Calculated properties

Calculations on MnVFeSi (F-43m, cubic) (superlattice with a 1 + 1 repeat) with HSE03 (remark: not the ground state; doubtful) yield a magnetic moment of 1.14 μB/atom. With HSE06, we obtain for Pt4CoNi (P4/nmm, tetragonal) (remark: doubtful: it includes the strain energy of another functional's geometry) a formation enthalpy of -0.33 eV per atom.